First-principles data

Zr7O11N2 (space group P1) / r2SCAN / ρ: 5.96 g cm⁻³ / formation energy with respect to competing phases: 36 meV atom⁻¹ / atomisation energy per atom: 7.40 eV per atom
Cs2CdBr4 (space group Pnma) / r2SCAN / ρ: 3.96 g cm⁻³ / formation energy with respect to competing phases: 6 meV atom⁻¹ / atomisation energy per atom: 2.75 eV per atom
Ca2CuGa3 (space group Cm) / r2SCAN / ρ: 4.83 g cm⁻³ / formation energy with respect to competing phases: -2 meV atom⁻¹ / atomisation energy per atom: 3.26 eV per atom / DOS at E_F: 0.48 per eV per atom
Ca8Nb7O20(PO6)(O2)3 (space group P1) / r2SCAN / ρ: 3.79 g cm⁻³ / formation energy with respect to competing phases: 119 meV atom⁻¹ / atomisation energy per atom: 6.05 eV per atom
Nd2CuTe4 (space group P2_1) / r2SCAN+rVV10 / ρ: 7.02 g cm⁻³ / formation energy with respect to competing phases: 40 meV atom⁻¹ / DOS at E_F: 0.07 per eV per atom
fergusonite ErNbO4 / r2SCAN / ρ: 7.47 g cm⁻³ / formation energy with respect to competing phases: -108 meV atom⁻¹
KAg2SbS4 (space group P3_221) / r2SCAN+rVV10 / ρ: 4.08 g cm⁻³ / formation energy with respect to competing phases: 14 meV atom⁻¹ / atomisation energy per atom: 3.26 eV per atom
Ag18Bi5IrSe18 (space group P1) / r2SCAN+rVV10 / ρ: 7.79 g cm⁻³ / formation energy with respect to competing phases: 86 meV atom⁻¹ / atomisation energy per atom: 3.15 eV per atom
FeAlTiO5 (space group Cm) / r2SCAN+U / ρ: 4.02 g cm⁻³ / formation energy with respect to competing phases: 58 meV atom⁻¹
ordered FeGe0.5Si0.5 (space group P4/mmm) / r2SCAN / ρ: 8.08 g cm⁻³ / formation energy with respect to competing phases: 231 meV atom⁻¹ / atomisation energy per atom: 4.42 eV per atom / DOS at E_F: 0.11 per eV per atom
Zr3Cu3O (space group Fd-3m) / r2SCAN+rVV10 / ρ: 7.78 g cm⁻³ / formation energy with respect to competing phases: 50 meV atom⁻¹ / atomisation energy per atom: 5.68 eV per atom / DOS at E_F: 0.74 per eV per atom
Sc2GeS (space group I4_1/amd) / r2SCAN / ρ: 4.16 g cm⁻³ / formation energy with respect to competing phases: 3 meV atom⁻¹ / atomisation energy per atom: 5.26 eV per atom / DOS at E_F: 0.15 per eV per atom